DFT results

At the DFT-PBEsol level, VIr4Pd3 [I4/mmm] shows an enthalpy of formation of -0.1 eV per atom.

At the DFT-PBEsol level, CuPt3Au3In3 [P3m1] shows an enthalpy of formation of -0.2 eV per atom.